{"formula": "Al(N(CH₃)₂)2Cl adsorbed on the Al-terminated Ni₂Al₃(10-11) surface", "xc": "rev-vdW-DF2", "ΔE_ZPE upon adsorption [eV]": 0.05, "adsorption-induced work function shift Δφ for a surface area of 1.21 nm² per adsorbate [eV]": 0.04, "largest harmonic frequency of the adsorbed species [cm-1]": 3015}
{"formula": "CH₃ on Al-terminated NiAl(100)", "xc": "rev-vdW-DF2", "ΔE_ZPE upon adsorption [eV]": 0.13, "net Bader charge of the adsorbate [e]": -0.75, "adsorption-induced work function shift Δφ for a surface area of 1.0 nm² per adsorbate [eV]": 0.06, "largest harmonic frequency of the adsorbed species [cm-1]": 2991}